First-principles data

Crystal	Case	Theory	Remark	Activation energy of the reaction from the adsorbed state, from the local Arrhenius slope at 250 °C [eV]	Decadic logarithm of the rate coefficient in s⁻¹ for reaction out of the adsorbed state at 250 °C	log10 of the backward rate constant (s⁻¹) at 250 °C	Base-10 logarithm of the reactive sticking coefficient, 250 °C
H/Ru(0001) (θ = 1 ML, fcc hollows)	reaction RuCp2 → C10H9Ru* + H* (by C-H scission; RuCp2 = bis(cyclopentadienyl)ruthenium), supercell area 1.01 nm², p_gas = 10 Pa	transition-state theory on rev-vdW-DF2//r²SCAN+rVV10	this method missed its lab check on sticking probabilities; another reaction may be faster	1.31	-0.3	11.6	-12.3